Computed values

| Formula | Space group | System | Functional | Remark | Result |
|---|---|---|---|---|---|
| cubic BaSrZrNbO$_{6}$ | F$\bar{4}$3m, cubic | - | DFT-PBEsol | - | formation energy -3.1 eV per atom |
| rhombohedral Hf$_{5}$SiN$_{8}$ | R$\bar{3}$m, rhombohedral | - | MACE-MPA-0+D3(BJ) (machine-learned potential) | - | elastic constant C44 78.52 GPa; Poisson's ratio (Hill average) 0.318; longitudinal speed of sound in a polycrystal 5.782 km/s; transverse speed of sound in a polycrystal 2.985 km/s; elastic Debye temperature 432.9 K |
| orthorhombic NbTi$_{3}$Si$_{2}$Ge$_{2}$ | Pmmm, orthorhombic | - | DFT-PBEsol | - | density of states within about 0.2 eV of the Fermi level 0.608 states/eV per atom |
| NbMo₂ReS₈ | - | sheet | DFT-PBE | - | electron affinity 4.5 eV |
| orthorhombic YLuAlN$_{3}$ | Imm2, orthorhombic | at 4 GPa | DFT-PBEsol | - | lattice constant a 3.186 Å; lattice constant b 4.668 Å; lattice constant c 9.545 Å; density 7.789 g/cm³; mean distance to the nearest neighbour 2.186 Å; mean distance from the Lu site to its 6 nearest neighbours 2.304 Å |
| orthorhombic ZrSi$_{3}$O$_{8}$ | Fmm2, orthorhombic | - | HSE06@PBE | - | computed smallest direct gap 6.538 eV |
| trigonal La$_{3}$TiO$_{6}$ | P3m1, trigonal | - | SevenNet-l3i5 (machine-learned potential) | - | lowest optical phonon at the zone centre (negative if imaginary) -148.9 cm⁻¹ |
| Ge2Si | I-4m2 | +2% biaxial strain in the (110) plane | DFT-r2SCAN | - | strain normal to the (110) plane -1.403 % |
| Sn$_{3}$Se$_{4}$S$_{2}$ | - | isolated sheet, uniaxial strain ε$_{yy}$ = -1%, y in-plane and ⊥ shortest lattice vector | DFT-PBEsol | - | electron effective mass 0.33 electron masses |
| cubic dipalladium silicide (Pd$_{2}$Si) | Fm$\bar{3}$m, cubic | +1% (001) biaxial strain | PET-OMat-S (machine-learned potential) | - | energy relative to the unstrained cell 1.441 meV/atom; mean in-plane stress, positive in tension 1.586 GPa |
| KScHf2O6 | C2/m | - | MACE-MPA-0 (machine-learned potential) | - | volume 16 Å³ per atom |
| α-LiBi | - | - | SevenNet-0 (machine-learned potential) | - | bulk modulus 34 GPa |
| bcc Fe | Im-3m | +2% biaxial strain in the (001) plane | PET-OMat-S (machine-learned potential) | - | energy relative to the unstrained cell 6.275 meV/atom; mean in-plane stress, positive in tension 4.308 GPa |
| orthorhombic GeSi$_{3}$ | Imm2, orthorhombic | - | DFT (LDA) | - | volume 20 Å³ per atom |
| tetragonal MnCo$_{4}$Ni$_{3}$ | P$\bar{4}$m2, tetragonal | ε_[001] = -1%, uniaxial | DFT (LDA) | - | density of states within about 0.2 eV of the Fermi level 1.127 states/eV per atom; spin polarisation near the Fermi level -15.22 %; largest spin moment on one atom 2.736 μB |
| rhombohedral GaAl$_{6}$N$_{7}$ | R3m, rhombohedral | +0.5% (0001) biaxial strain | DFT-PBEsol | - | volume 11 Å³ per atom |
| trigonal InGa$_{3}$Al$_{2}$P$_{6}$ | P3m1, trigonal | - | PBE+D3 | - | hole mass (harmonic mean over directions) 0.324 m_e |
| orthorhombic B$_{4}$N$_{3}$Sb | Pmm2, orthorhombic | - | DFT (LDA) | - | formation energy 0.0 eV per atom |
| tetragonal KLaTi$_{2}$Se$_{6}$ | P4/mmm, tetragonal | keeping the KLaHf$_{2}$Se$_{6}$ lattice | WC | - | computed band gap 0.0 eV |
| tetragonal CoNi$_{6}$Cu | P4/mmm, tetragonal | ε_[001] = +0.8%, uniaxial | DFT-PBEsol | doubtful | mean transverse strain -0.286 % |
| monoclinic Ta$_{3}$VS$_{10}$ | Cm, monoclinic | - | PET-MAD-S 1.6 (machine-learned potential) | - | lowest optical phonon at the zone centre (negative if imaginary) -44.46 cm⁻¹ |
| rhombohedral ScGaO$_{3}$ | R3c, rhombohedral | at 7.5 GPa | DFT-PBEsol | - | computed band gap 4.1 eV |
| BaSr3F8 | R-3m | +0.5% biaxial strain in the (0001) plane | WC | doubtful | hole mass (harmonic mean over directions) 2.857 m_e |
| monoclinic MgZnSe$_{2}$ | Cm, monoclinic | ε_[001] = -2.4%, uniaxial | DFT-PBE | - | volume 26 Å³ per atom |
| trigonal In$_{2}$Ga$_{6}$Te$_{3}$Se$_{5}$ | P3m1, trigonal | at 0.5 GPa | r2SCAN+D3(BJ) | - | lattice constant a 3.931 Å; lattice constant c 32.79 Å; density 5.394 g/cm³; mean distance to the nearest neighbour 2.526 Å; shortest distance from Se to its first shell of neighbours 2.508 Å; longest distance from Se to its first shell of neighbours 2.623 Å |
| tetragonal GeSiO$_{4}$ | I$\bar{4}$, tetragonal | +0.75% (001) biaxial strain | DFT-PBE | - | energy relative to the unstrained cell 0.058 meV/atom; mean in-plane stress, positive in tension 0.311 GPa |
| HfZrVRe3 | P63mc | +3% biaxial strain in the (0001) plane | PET-OMat-S (machine-learned potential) | - | volume 18 Å³ per atom |
| tetragonal Mn$_{4}$CoBi$_{2}$ | I4/mcm, tetragonal | - | DFT-PBE | - | volume 19 Å³ per atom |
| ScB5N6 | P-62m | - | r2SCAN+D3(BJ) | - | formation energy -1.1 eV per atom |
| trigonal Al$_{3}$P$_{2}$As | P3m1, trigonal | ε_[0001] = +0.75%, uniaxial | PBE0 | - | computed band gap 2.7 eV |
| orthorhombic In$_{2}$GaP$_{3}$ | Imm2, orthorhombic | ε_[010] = -0.8%, uniaxial | PBEsol+D3 | - | electron effective mass 0.07 electron masses |
| orthorhombic MgZnO$_{2}$ | Pmn2$_{1}$, orthorhombic | - | SevenNet-0+D3(BJ) (machine-learned potential) | - | formation energy -2.1 eV per atom |